DFT results

Calculations on C3H19NNa2O12P2 [P-1, no. 2] with r²SCAN+rVV10 yield a CBM effective mass of 0.98 m_e.
Calculations on CsAgBaBr4 [P21/m, no. 11] with r²SCAN+rVV10 yield a CBM effective mass of 0.41 m_e.
With r²SCAN, we obtain for MgSnP2O7 [P-1, no. 2] a CBM effective mass of 1.70 m_e.
With r²SCAN, we obtain for TlCuPaS3 [Cmcm, no. 63] a CBM effective mass of 6.00 m_e.
With r²SCAN+U, we obtain for BiFePaO5 [C2/c, no. 15] a CBM effective mass of 2.50 m_e.
Calculations on CsCl-type CsAu [Pm-3m] with r²SCAN yield a CBM effective mass of 0.27 m_e.
Calculations on ScNpO3 [Pnma, no. 62] with r²SCAN yield a CBM effective mass of 6.00 m_e.
Calculations on NaBeCl3 [P-1, no. 2] with r²SCAN+rVV10 yield a CBM effective mass of 0.47 m_e.
With r²SCAN+U+rVV10, we obtain for NaLi2VBr6 [R3, no. 146] a CBM effective mass of 5.20 m_e.
With r²SCAN, we obtain for Na2Al2SiS6 [Cc] a CBM effective mass of 0.60 m_e.
Calculations on Ba2CdO2I2 [C2/m, no. 12] with r²SCAN+rVV10 yield a CBM effective mass of 0.42 m_e.
With r²SCAN+rVV10, we obtain for Li4Y3PuTe8 [R-3m] a CBM effective mass of 6.10 m_e.
Calculations on NaLaSn2Se4 [P2/m, no. 10] with r²SCAN+rVV10 yield a CBM effective mass of 0.61 m_e.
With r²SCAN, we obtain for AlNpO3 [R-3c] a CBM effective mass of 1.40 m_e.
Calculations on NaFeHfS3 [P-1, no. 2] with r²SCAN yield a CBM effective mass of 1.00 m_e.
Calculations on SiICl2 [C2/m, no. 12] with r²SCAN+rVV10 yield a CBM effective mass of 2.40 m_e.
With r²SCAN+U, we obtain for La2NiO3F2 [Cccm, no. 66] a CBM effective mass of 4.90 m_e.
With r²SCAN+U, we obtain for Mn(SO4)F [P-1, no. 2] a CBM effective mass of 5.10 m_e.
With r²SCAN, we obtain for germanium dioxide (GeO2) [I4/m, no. 87] a CBM effective mass of 0.35 m_e.
With r²SCAN, we obtain for K2Pd(CO3)2 [C2/m, no. 12] a CBM effective mass of 0.93 m_e.
Calculations on Ca4OCl6 [P63mc] with r²SCAN yield a CBM effective mass of 3.00 m_e.
Calculations on Sr6Bi3P [P21/c, no. 14] with r²SCAN+rVV10 yield a CBM effective mass of 0.15 m_e.
Calculations on Tl2SrNpBr8 [P2/m, no. 10] with r²SCAN+rVV10 yield a CBM effective mass of 17.00 m_e.
Calculations on OsPS [P21/c] with r²SCAN yield a CBM effective mass of 1.10 m_e.
Calculations on BaY2TiN4 [Cmcm, no. 63] with r²SCAN yield a CBM effective mass of 0.43 m_e.
Calculations on Cs4OAt2 [I4/mmm, no. 139] with r²SCAN+rVV10 yield a CBM effective mass of 0.33 m_e.
Calculations on Bi14O20(SO4) [Cm, no. 8] with r²SCAN yield a CBM effective mass of 0.80 m_e.
Calculations on Ba2CuMn(P2O7)2 [P1] with r²SCAN+U yield a CBM effective mass of 27.00 m_e.
Calculations on Te4O9 [R-3, no. 148] with r²SCAN+rVV10 yield a CBM effective mass of 1.10 m_e.
With r²SCAN+rVV10, we obtain for Rb3Ce2YS6 [C2/m, no. 12] a CBM effective mass of 1.10 m_e.
With r²SCAN, we obtain for BaPb(BO3)2 [R-3] a CBM effective mass of 0.97 m_e.
With r²SCAN, we obtain for tantalum pentoxide (Ta2O5) [C2/m, no. 12] a CBM effective mass of 0.48 m_e.